formula  space group  case  functional  remark  highest phonon wavenumber at q = 0 (without LO–TO splitting) [1/cm]
LaYCo  Immm  at 2 gigapascals  PBEsol  without LO-TO splitting  195
Sr2CaLaIr  P4/mmm  -  PET-MAD-S 1.6 (machine-learned potential)  without LO-TO splitting  150
ScHfSnN  P-6m2  -  PBEsol  without LO-TO splitting  515
epsilon1-Cu3Ge  -  -  HSE06  without LO-TO splitting  230